Compound, Symmetry, System, Functional, Remark, Result
NaO₃U, Pnma, "N-for-O substitution (4-fold site), on 1 of 24 sublattice sites", MS0, doubtful: it includes the strain energy of another functional's geometry, substitution energy 4.1 eV
Al₄AsGaP₄(100) surface, Imm2, film 7.8 angstroms in thickness, N12-SX, doubtful: it includes the strain energy of another functional's geometry, surface energy 0.9 J/m2
GeNi(101̄0) surface, P6/mmm, film 5.7 angstroms in thickness, PBEsol, "doubtful: the k-mesh, or the interpolation on it, may be too coarse", density of states within about 0.2 eV of the Fermi level 0.628 states/eV per atom
Br₆GeRbSb, P312, -, PBEsol, without LO-TO splitting, highest zone-center phonon frequency 190 cm-1